Simulation summary

| compound | space group | system | theory | result |
|---|---|---|---|---|
| Zr3IrN | Cmcm | - | PBEsol | density of states within about 0.4 eV of the Fermi level 0.619 states/eV per atom |
| Ca2Ni6GeC | R-3m | Co substituting for Ni, 1 in 24 | r²SCAN | density of states within about 0.4 eV of the Fermi level 0.489 states/eV per atom |
| Hf5Si3 | P63/mcm, no. 193 | substitutional Sc on the Hf site (15-fold site), doped with 3.33% scandium | r2SCAN-L | density of states within about 0.4 eV of the Fermi level 0.486 states/eV per atom |
| Pt2SSe2Te | Cm | I substituting for S (site 1 of 2), 1 in 6 | HISS | density of states within about 0.4 eV of the Fermi level 0.172 states/eV per atom |
| La2CuZn4Ga3 | C222, no. 21 | substitutional Li on the Zn site (site 3 of 3), 1-in-12 replacement | PBEsol | density of states within about 0.4 eV of the Fermi level 0.465 states/eV per atom |
| Sn5Ge7 | P2, no. 3 | neutral vacant Ge site (site 1 of 4), 24 atoms/cell | MS0 | density of states within about 0.4 eV of the Fermi level 0.262 states/eV per atom |
| Ti3Mo2Ni | P4/mmm, no. 123 | - | HSE06 | density of states within about 0.4 eV of the Fermi level 0.857 states/eV per atom |
| NiCu2Zn3 | P4/mmm, no. 123 | - | PBEsol | density of states within about 0.4 eV of the Fermi level 0.338 states/eV per atom; shear modulus (Hill average) 51.82 GPa; Young's modulus (Hill average) 139.0 GPa; elastic constant C11 221.7 GPa; elastic constant C12 82.12 GPa; elastic constant C13 134.4 GPa |
| SrPtGe | P213, no. 198 | - | HISS | density of states within about 0.4 eV of the Fermi level 0.184 states/eV per atom |
| W3Mo3RhPt | P-4m2 | neutral Pt vacancy, 32-atom cell | r²SCAN | density of states within about 0.4 eV of the Fermi level 0.951 states/eV per atom |
| MoP2 | P21, no. 4 | - | LDA | density of states within about 0.4 eV of the Fermi level 0.186 states/eV per atom |
| Pt5Pd3 | R-3m, no. 166 | substitutional Cu on the Pd site, 1-in-12 replacement | HISS | density of states within about 0.4 eV of the Fermi level 1.008 states/eV per atom |